Computed values

Within r²SCAN, tetragonal La₂AuAl (#123) is found to have a C11 of 82.0 GPa, a C12 of 39.0 GPa, a C13 of 52.2 GPa, a C33 of 88.6 GPa, a C44 of 27.1 GPa and a C66 of 36.1 GPa.
Ag4AuZn8 (Pmm2) was studied in r²SCAN, where its optical absorption per unit volume of a small spherical particle in water between 400 and 700 nm equals 10 μm²/μm³ and its optical absorption per unit volume of a small spherical particle in water between 700 and 1350 nm equals 2.8 μm²/μm³.
monoclinic CsAgBiCl₆ (#5) was studied in HSE, where its max abs(m) in Ag atomic spheres equals 0.43 μ_B and its max abs(m) in Cl atomic spheres equals 0.13 μ_B.
monoclinic Co₃AlSi₅ (#15) was studied in r²SCAN, where its unscreened Drude plasma frequency ħω_p equals 5.08 eV, its smallest principal Drude plasma energy ħω_p equals 4.83 eV, its localised surface plasmon Q factor (−ε_1/ε_2) for 633 nm light equals 0.47, its percentage of solar radiation absorbed by an opaque slab equals 39 %, its luminous transmittance T_lum for a 10 nm thin film equals 53 % and its average interband ε₂ between 800 and 2500 nm equals 22.
Within r²SCAN, cubic Ga₇Al (#225) is found to have a CIELAB lightness L* of 98, a CIELAB a* of 0.00, a yellowness (b*) of 0.00 and a C* (CIELAB color) of 0.00.
Within r2SCAN+U, trigonal BaAg₂MnV₂O₈ (#147) is found to have a density of states effective mass for electrons of 5.4 m0, a N_c at 300 K of 3.2e+20 per cm³, a ΔE to next CB (same spin) of 0.03 eV, an energy separation to the opposite-spin conduction band minimum of 0.06 eV, a hole effective mass of 11 m0 and a m_h* (DOS) of 11 m0.
Within r²SCAN, orthorhombic NiAg₂Zn₃ (#65) is found to have a minimum nickel–zinc bond distance d_min of 2.49 Å and a minimum silver–zinc bond distance d_min of 2.59 Å.
Within HSE, orthorhombic Ag₂PO₄ (#70) is found to have a max abs(m) in Ag atomic spheres of 0.26 μ_B and a max abs(m) in O atomic spheres of 0.10 μ_B.
rhombohedral V₃Mo₄ (#148) was studied in r²SCAN, where its DOS at the Fermi level equals 0.56 per eV per atom.
orthorhombic Sr₄MgGa₃ (#25) was studied in r²SCAN, where its Bader volume averaged over Sr sites equals 24.8 Å³, its Bader volume averaged over Mg sites equals 35.1 Å³ and its Bader volume averaged over Ga sites equals 44.0 Å³.
Sc3MnCo8 (R3m) was studied in r²SCAN, where its Bader volume averaged over Sc sites equals 10.5 Å³, its Bader volume averaged over Mn sites equals 13.4 Å³ and its Bader volume averaged over Co sites equals 14.4 Å³.
Within r2SCAN+rVV10, orthorhombic Fr₂KInBi₂ (#72) is found to have a modulus of the bismuth nuclear quadrupole coupling e²Qq/h of 607 MHz and a frequency of the uppermost Bi NQR line of 101 MHz.